Calculated properties

Q: What does r²SCAN give for the zinc hafnium oxide ZnHfO3 (space group R-3)?
A: The E_f is -2.8 eV per atom.

Q: What does r²SCAN+rVV10 give for Ac3SiO2N3 (space group P-1) (no spin)?
A: The E_f is -2.3 eV per atom.

Task: estimate the r²SCANh result for Sr8Bi12O25 (space group Pmm2).
Answer: E_f -1.9 eV per atom

Q: What does r²SCAN+U give for the titanium tungsten oxide Ti2WO7 (space group C2/m)?
A: The E_f is -2.8 eV per atom.

Task: estimate the r²SCAN result for LiHg2AlO4 (space group Pc).
Answer: E_f -1.6 eV per atom

Q: What does r²SCAN+rVV10 give for the gallium hafnium selenide GaHfSe3 (space group P-3m1)?
A: The E_f is -1.2 eV per atom.

Task: estimate the r²SCAN result for the nickel vanadium oxide NiV11O18 (space group P1).
Answer: E_f -2.6 eV per atom

Q: What does r²SCAN give for the calcium silver oxide CaAg2O4 (space group C2/c)?
A: The E_f is -1.0 eV per atom.

Q: What does r²SCAN give for Sr4Zn3Al3Si17 (space group R3c)?
A: The E_f is -0.2 eV per atom.

Q: What does r²SCAN give for the nickel iridium phosphide NiIrP6 (space group Pn-3)?
A: The E_f is -0.5 eV per atom.

Q: What does r²SCAN+U give for the nickel manganese oxide Ni5MnO6 (space group P3_112)?
A: The E_f is -1.4 eV per atom.

Q: What does r²SCAN give for the magnesium indium nitride Mg3In4N6 (space group P-3m1)?
A: The E_f is -0.3 eV per atom.